Simulation summary

Formula & Symmetry & Case & measured & Method & Result \\
\hline
AlAgSe2 & P2_12_12_1 & temperature: 300 & - & r²SCAN+rVV10 & mean lattice thermal conductivity with one isotope of each element at 300 K by the Boltzmann equation in r2SCAN 0.37 W/(m K); share of the heat-carrying phonons' scattering that is by four-phonon collisions at 300 K by the Boltzmann equation in r2SCAN 20.1 %; free path beyond which half of the heat is carried at 300 K by the Boltzmann equation in r2SCAN 2.7 nm \\
Cu2CdSiS4 & Pmn21 & temperature: 600, bands: hse06, doping: 21 & - & Boltzmann transport with scattering in proportion to the density of states (r²SCAN's bands fitted to HSE06's, with spin-orbit coupling) & Seebeck coefficient with 10²¹ holes per cm³ at 600 K, with scattering in proportion to the density of states 52 μV/K \\
Ge3Se2S & P-3m1 & - & - & r²SCAN+rVV10 & net moment 0.00 μB per atom \\
Li3Be3As2P & Cmcm & - & - & DFT (r2SCAN) & net moment 0.00 μB per atom \\
(0001) Sb6Te13 surface & P-3m1 & - & - & r²SCAN+rVV10 & surface energy 0.17 J/m² \\
NiRe3 & Pm-3m & - & - & DFT (PBEsol) & density 18.99 g/cm³; energy above competing phases 130 meV/atom; states at Fermi level 0.64 per eV per atom \\
NiSn2 & Fm-3m & (331) surface, no spin & - & DFT (r2SCAN) & surface energy 0.74 J/m² \\
CoSi3 & Im-3 & - & - & DFT (r2SCAN) & largest atomic moment 0.23 μB; magnetisation 0.06 T; size of the spin polarisation at Fermi level 2 %; lead of parallel spins over the best other order 5 meV per magnetic atom \\
Ga2AuNaS4 & Cm & - & - & r²SCANh & volume 23.1 Å³ per atom \\
BeF2 & P42/nmc & - & BeF2 (phase not stated): formation enthalpy = -1027.4 kJ/mol (298 K) & r²SCAN+rVV10 & energy of formation -3.44 eV per atom \\
Zn3GeP2Se2 & P-4m2 & - & - & r²SCAN+rVV10 & shear modulus 40 GPa; Young's modulus 101 GPa \\
CsRb2BaBi4O12 & P4/mmm & - & - & r²SCAN+rVV10 & spin polarisation of the current, negative for the minority spin 0.00 %; root-mean-square Fermi velocity 9.75 10⁵ m/s; lowest plasma frequency of any direction 2.73 eV; resistivity times mean free path 59.0 10⁻¹⁶ Ω m²; resistivity times mean free path, along the best axis 55.2 10⁻¹⁶ Ω m²; resistivity times mean free path, along the worst axis 68.5 10⁻¹⁶ Ω m² \\
PtFeNaO4 & P2_1/c & - & - & r²SCAN+U & free path beyond which half of the heat is carried at 300 K by the Boltzmann equation in r2SCAN+U 57.2 nm; share of the heat-carrying phonons' scattering that is by four-phonon collisions at 300 K by the Boltzmann equation in r2SCAN+U 5.8 % \\
Co4Si3O12 & I-42d & - & - & DFT (r2SCAN) & calculated band gap 1.59 eV \\
V2HfSrO8 & P-1 & - & - & r²SCAN+U & calculated least direct gap 2.89 eV \\
Al4GeSe3S & P1 & - & - & r²SCAN+rVV10 & bulk modulus 46 GPa \\